Simulation summary

| Crystal | Case | Theory | Remark | Adsorption energy (negative if bound) [eV] |
|---|---|---|---|---|
| amorphous SiO<sub>2</sub> with 2.1 OSiMe3 and 2.1 OH per nm², with adsorbed H<sub>2</sub>O | non-dissociative adsorption, θ = 0.69 nm⁻² | CCSD(T)-corrected RPA+rSE//r2SCAN+rVV10 | not checked against measurements; distant slab atoms move, so it may depend on the cell's size; one small patch, and a learned potential made the glass; the surface is metastable, as it has a lower form | -0.56 |